According to r2SCAN+D3, (C3H4N2)(C2N2S4) (space group P1) has a calculated band-gap energy of 1.72 eV.
According to diffusion Monte Carlo on cohesion (with LDA's fixed nodes, against r2SCAN), Ca7Si2Sb2 (space group R-3m) has a cohesive energy correction ΔE_coh from diffusion quantum Monte Carlo of -0.22 eV per atom.
According to DFT-r2SCAN, Zr2Mo3Ge4 (space group P21/c) (no spin) has a calculated band-gap energy of 0.00 eV.
According to r2SCAN+rVV10, Gd2Mn2Cl (space group P63/mmc) has a net magnetic moment μ of 0.00 Bohr magnetons per atom.